* Sc4Ir3Ag [R-3m]: PET-OMat-S (machine-learned potential) elastic tensor component C44 41.70 GPa, Poisson's ratio (Hill) 0.350, polycrystalline P-wave velocity 4.372 km/s, S-wave velocity of the polycrystalline material 2.101 km/s, ΘD (elastic) 270.5 K
* V8Mo3 [C2/m], (110) surface plane, 7.9 Å film: PET-MAD-S 1.6 (machine-learned potential) surface energy γ 3.17 J/m²
* MgCu2SbS4 [I-42m], neutral Mg-site vacancy, 32-atom cell, from the pure elements: r2SCAN+D3(BJ)+SOC (remark: doubtful: it includes the strain energy of another functional's geometry) energy of formation 2.87 eV
* InGa2AlS6 [C2/c], (001) surface plane, 6.2 Å film: r2SCAN+SOC E_vac − E_CBM 4.19 eV
* CsRb2BiF6 [R3], neutral H interstitial, 40-atom cell, from the pure elements: LDA (remark: doubtful: it includes the strain energy of another functional's geometry) energy of formation 1.27 eV
* Pt2Si [P31m], Cr substitutional on Pt (4-fold site), 1 in 18: r2SCAN D(E) averaged from about 0.4 eV below to about 0.4 eV above EF 0.205 states/eV per atom, spin polarization near the Fermi level 1.70 %, net magnetic moment of the simulation cell (spin only) 4.283 μB, maximum local spin moment 3.451 μB
* NbIr [P21/m]: HSE06 theoretical E_gap 0.00 eV [measured: NbIr (phase not stated): band gap 0 eV (a metal, no gap)]
* In6TeO12 [R-3], S substitutional on O (2-fold site), 8.33% S: DD-RSH-CAM theoretical widest gap in the density of states around EF 2.827 eV, theoretical electronic gap between occupied and empty levels 2.827 eV